RbLu(SeO4)2 (C2/m, #12); DFT-r2SCAN; energy offset between the first and second valence bands: 0.00 eV
LiBaLaBr6 (P-31c, #163); r2SCAN+rVV10; energy offset between the first and second valence bands: 0.00 eV
NaCa2Si3O8(OH) (P-1); DFT-r2SCAN; energy offset between the first and second valence bands: 0.00 eV
Pm(SeO3)Cl (Pnma, #62); DFT-r2SCAN; energy offset between the first and second valence bands: 0.00 eV